DFT results

1. Li4AgAu3Te4 (#12): r2SCAN (remark: doubtful: it relaxed to a cell whose proportions differ from the given one's by over 8%) me* 0.34 m₀
2. CsRbSrSe2O8 (#160): WC me* 0.53 m₀
3. Ca4TeO3 (Pm-3m): LDA me* 0.44 m₀
4. ZrNb3O6 (#148): MS1 me* 2.45 m₀